{"formula": "Ta₂TiWCo₈", "sg": "P4̄m2", "case": "P = 2 GPa", "xc": "DFT-LDA", "magnetic moment [μB/atom]": 0.14}
{"formula": "Fe₇Pd₉", "sg": "I4/mmm", "case": "+0.5% equibiaxial strain in (110)", "xc": "r2SCAN meta-GGA", "remark": "not the ground state", "magnetic moment [μB/atom]": 0.28}
{"formula": "RaCr₂Bi₂", "sg": "I4/mmm", "case": "-1% equibiaxial strain in (110)", "xc": "EV93", "magnetic moment [μB/atom]": 0.00}
{"formula": "Mn2Rh3Bi", "sg": "P-3m1", "xc": "vdW-DF-C09", "magnetic moment [μB/atom]": 1.52}
{"formula": "Fe₃CoPt₂Ni₂", "sg": "Pmmm", "case": "+0.75% strain applied along the [100] axis", "xc": "DFT (PBEsol)", "magnetic moment [μB/atom]": 1.48}
{"formula": "RhCo₃", "sg": "P6̄m2", "xc": "DFT-LDA", "magnetic moment [μB/atom]": 1.31}
{"formula": "Fe₂Ni₅Zn", "sg": "I4/mmm", "xc": "optPBE-vdW", "magnetic moment [μB/atom]": 0.90}
{"formula": "Fe5Cu3", "sg": "R-3m", "xc": "DFT (PBEsol)", "remark": "doubtful", "magnetic moment [μB/atom]": 1.47}
{"formula": "Mn₂Fe₃Co₂Pt", "sg": "C2/m", "case": "+3.6% strain applied along the [001] axis", "xc": "DFT-LDA", "magnetic moment [μB/atom]": 2.19}
{"formula": "RuAgF6", "sg": "R-3", "case": "-2.4% uniaxial strain along [0001]", "xc": "PBEsol0", "magnetic moment [μB/atom]": 0.38}
{"formula": "Ruddlesden–Popper Sr₃V₂O₇", "sg": "I4/mmm", "case": "P = 4.5 GPa", "xc": "WC", "magnetic moment [μB/atom]": 0.02}
{"formula": "Hf₃Zr₂MnGaSb₂", "sg": "Amm2", "case": "alternating spin-up and spin-down (100) planes", "xc": "HSE06 hybrid DFT", "magnetic moment [μB/atom]": 0.00}
{"formula": "Fe₂Pd₇", "sg": "P3̄1m", "case": "lattice parameters set to Fe₂Ni₇ values", "xc": "r2SCAN meta-GGA", "magnetic moment [μB/atom]": 0.96}
{"formula": "Cu₂MnZrS₄", "sg": "Fmm2", "xc": "PBEsol+SOC", "magnetic moment [μB/atom]": 0.00}
{"formula": "LuMnOTe₂", "sg": "C2/m", "xc": "DFT (PBEsol)", "magnetic moment [μB/atom]": 0.79}
{"formula": "FeNi3B4", "sg": "Pmm2", "xc": "DFT-LDA", "magnetic moment [μB/atom]": 0.10}